β-trisilicon tetranitride, substitutional Ir impurity at the Si site, charge -1, spin 1, about Cs symmetry, nucleus: N with 3 Si at 1.71 to 1.75 Å, 4.51 Å from the atom with the most spin, mean of 2 alike by HSE06 (remark: the ground state is unsure) -> smallest-magnitude principal value of the ¹⁴N hyperfine tensor 1.74 MHz, intermediate-magnitude principal value of the ¹⁴N hyperfine tensor 1.76 MHz, ¹⁴N HFC tensor principal value of greatest magnitude 2.75 MHz, core-polarization correction to the ¹⁴N Fermi-contact hyperfine coupling -0.24 MHz
wurtzite aluminium nitride in P63mc, pair made of a substitutional Ti impurity at the Al site and a substitutional Zn impurity at the Al site, charge +1, spin 1/2, about Cs symmetry, nucleus: N with 4 Al at 1.89 to 1.90 Å, 2.93 Å from the atom with the most spin by HSE06 -> smallest-magnitude principal value of the ¹⁴N hyperfine tensor 0.03 MHz, intermediate-magnitude principal value of the ¹⁴N hyperfine tensor 0.07 MHz, ¹⁴N HFC tensor principal value of greatest magnitude 8.27 MHz, core-polarization correction to the ¹⁴N Fermi-contact hyperfine coupling -2.62 MHz